formula & symmetry & functional & net moment [μB/atom] \\
\hline
germanium(IV) oxide (GeO2) & #60 & HSE06 & 0.00 \\